Simulation summary

crystal; case; method; remark; segregation energy relative to a substitutional site in bulk Mo (negative = favorable segregation) [eV]
Zn at the Σ17 (530)[001] symmetric tilt boundary in bcc Mo; substituting for Mo 0.5 Å from the boundary plane, one solute atom per 0.87 nm²; r2SCAN; this method missed its lab check; -0.55